Computed values

formula	system	theory	remark	result
Ta(NH)I* + H* → Ta(NH)* + HI* on the N-terminated ε-TaN(101̄1) surface	-	RPBE//rev-vdW-DF2	only an estimate, as no saddle converged; the top lies below the separated reactants or products	ETS − EIS, with the reactants adsorbed separately as the initial state 2.63 eV
Ge(100)-(2×1), with one OH and one H on each dimer, and every OH on the same side of the row	band of the Ge-O stretch of OH bonded to Ge (4 modes per cell), 1.3 nm² cell	rev-vdW-DF2	-	ω_harm (intensity-weighted mean) 618 cm-1
silicon	carbon-zinc pair (CSi–ZnSi), charge -1, spin 1/2, about Cs symmetry, nucleus: Si with 4 Si at 2.35 to 2.36 Å, 3.88 Å from the atom with the most spin, mean of 2 alike	PBEsol on HSE06 geometries	the isotropic part lacks core polarization	isotropic ²⁹Si hyperfine parameter A_iso -7.98 MHz; axial component b of the ²⁹Si hyperfine tensor (A∥ = a + 2b) -2.49 MHz
gas-phase dissociative ionization e⁻ + Nb(NtBu)H → NbH + NtBu⁺ (rearranged) + 2 e⁻	-	ωB97M-V//ωB97X-D3(BJ)	not checked against measurements; unsure, as CCSD(T) disagrees	Eth (thermochemical, 0 K) 11.27 eV